{"formula": "CsBa2AsBr2", "sg": "P-6m2", "xc": "PET-OMAD-S+D3(BJ) (machine-learned potential)", "Voigt–Reuss–Hill shear modulus [GPa]": 12.09, "VRH Young's modulus [GPa]": 31.04, "stiffness matrix element C11 [GPa]": 38.15, "stiffness matrix element C12 [GPa]": 22.13, "stiffness matrix element C13 [GPa]": 13.22, "stiffness matrix element C33 [GPa]": 42.48}
{"formula": "ScBN2", "sg": "P3m1, #156", "case": "at 4 GPa", "xc": "GW (G₀W₀@PBE)", "theoretical smallest direct gap [eV]": 2.868}
{"formula": "NiAl5", "sg": "C2/m, #12", "case": "-3% uniaxial strain along [100]", "xc": "EAM (force field)", "mean atomic volume [Å3/atom]": 14.6}
{"formula": "α-NaOH", "sg": "Cmcm, #63", "case": "-1.5% uniaxial strain along [100], other dimensions held", "xc": "revPBE+D3(BJ)", "electron effective mass [m₀]": 0.52}
{"formula": "VS2", "sg": "P-3m1, #164", "xc": "DFT-LDA", "electronic DOS g(EF) [states/eV per atom]": 0.678, "mean Fermi velocity ⟨vF⟩ [10⁵ m/s]": 3.581}
{"formula": "SrCd2P2", "sg": "P-3m1, #164", "case": "at 6 GPa", "xc": "PET-OMat-S (machine-learned potential)", "mean atomic volume [Å3/atom]": 22.2}
{"formula": "2H-WSSe", "sg": "P63mc", "xc": "PBE+D3(BJ)", "mean atomic volume [Å3/atom]": 18.5}
{"formula": "InScN2", "sg": "P-4m2, #115", "xc": "SCAN", "electron effective mass [m₀]": 0.27}